Within DFT-HSE06, MgZn3CdTe5 [P1] (remark: doubtful: it includes the strain energy of another functional's geometry) is found to have an energy of mixing ΔE$_{mix}$ (reference states: MgZn$_4$Te$_5$ and MgCd$_4$Te$_5$, both in space group I$\bar{4}$) of 2.319 meV per atom.